Calculations on Fm-3m Pd (111) on Fm-3m CoSi2 (111) with r²SCAN+rVV10 yield a work of separation per unit area of 4.18 J/m^2, a d_min (film–substrate) of 2.23 Å and a Φ(Pd) − Φ(CoSi2) of 0.11 eV.
With r²SCAN+rVV10, we obtain for Fm-3m ScSe (100) on I-4 ZnAl2Te4 (100) a d_min (film–substrate) of 2.96 Å and an interface dipole of -1.30 eV.